DFT results

According to r2SCAN+rVV10, a free-standing (011) slab of monoclinic (P21/c) Hf0.5Zr0.5O2 with 8 cation layers (Hf and Zr in alternate planes, with 3 × (O replaced by 2 F) on each face per 38 Å² cell) (remark: not checked against measurements) has an eff. coordination no., cation layer 1 from the surface, avg. of both faces of 5.9, an eff. coordination no., cation layer 2 from the surface, avg. of both faces of 6.75, an eff. coordination no., cation layer 3 from the surface, avg. of both faces of 6.7 and an eff. coordination no., cation layer 4 from the surface, avg. of both faces of 6.5.
According to r2SCAN+rVV10, a free-standing wurtzite (P6_3mc) ZnO(0001) slab with 6 cation layers (2×2 cell, with 4 × (Cl⁻ added on the positive face and H⁺ added on the negative face) per 36 Å² cell) (remark: not checked against measurements) has an ECoN in cation layer 1 (numbered from the positive face of the polarization) of 4.1, an ECoN in cation layer 2 (numbered from the positive face of the polarization) of 4.0, an ECoN in cation layer 3 (numbered from the positive face of the polarization) of 4.0, an ECoN in cation layer 4 (numbered from the positive face of the polarization) of 4.0, an ECoN in cation layer 5 (numbered from the positive face of the polarization) of 4.0 and an ECoN in cation layer 6 (numbered from the positive face of the polarization) of 3.1.